DFT results

| crystal | symmetry | method | density of states N(E) averaged over approximately EF ± 0.4 eV [states/eV per atom] |
|---|---|---|---|
| Sr5CaAg4Hg2 | C2/m | r2SCAN+SOC | 0.677 |
| Ti3Ta3Al2C4 | P3m1 | LDA | 0.316 |